First-principles data

Au2ZnCl4 [I-42m] | LDA | formation energy -0.5 eV per atom
Co2NiGe3 [C2/m] | PET-OMat-S (machine-learned potential) | formation energy -0.1 eV per atom
Au2Bi2O2SSe [P4mm] | rev-vdW-DF2 (remark: doubtful: the gap is so narrow that the bands may be crossed or inverted) | calculated band gap 0.0 eV
TaAl2W3 [P4/mmm] | TPSS | volume 16 Å³ per atom
YAu4 [I4/mmm] | HSE06 | calculated band gap 0.0 eV
monoclinic zirconium molybdate [C2/c], -0.75% uniaxial strain along [001] | PBEsol | lowest optical phonon at the zone centre (negative if imaginary) 62.99 cm⁻¹ | mean electronic relative permittivity 4.972 | long-wavelength refractive index (mean over directions) 2.230
TiWPt6 [P-6m2] | PBEsol | bulk modulus 289 GPa
Ta2Ru [I4/mmm] | r²SCAN | lattice constant a 3.181 Å | lattice constant c 9.761 Å | density 15.56 g/cm³ | mean distance to the nearest neighbour 2.755 Å | shortest distance from Ru to another atom 2.755 Å
GaAlB2P4 [Amm2] | PBEsol | bulk modulus 117 GPa
Y2In2S [R-3m], +2% biaxial strain in the (0001) plane, other dimensions held | LDA | density of states within about 0.2 eV of the Fermi level 0.659 states/eV per atom
Al2B6N5P3 [P3m1] | LDA (remark: doubtful: it includes the strain energy of another functional's geometry) | formation energy -0.7 eV per atom
GeS2 (germanium disulfide) [P63mc] | HSE06+D3(BJ) (remark: without LO-TO splitting) | highest zone-center phonon frequency 436 cm⁻¹
Na4AuIBrCl [P2/m], +0.8% uniaxial strain along [001] | r²SCAN | energy relative to the unstrained cell 0.152 meV/atom | uniaxial stress, positive in tension 0.226 GPa
TeP2O6F2 [P-3] | HSE06+D3 | calculated smallest direct gap 5.135 eV
Nb5Mo [Cmmm] | r²SCAN | lowest optical phonon at the zone centre (negative if imaginary) 120.3 cm⁻¹
Ga6N2P3As [P3m1], +3% biaxial strain in the (0001) plane | PBEsol+D3(BJ) | density of states within about 0.4 eV of the Fermi level 0.060 states/eV per atom | energy relative to the unstrained cell 18.49 meV/atom | mean in-plane stress, positive in tension 5.532 GPa